Simulation summary

* MnS [Cmc21], Se substituting for S, 1 in 16: HSE06 calculated largest energy gap near the Fermi level 3.604 eV, calculated E_LUMO − E_HOMO 3.604 eV, net spin magnetisation per cell 0.000 μ_B, maximum site-projected spin moment 4.221 μ_B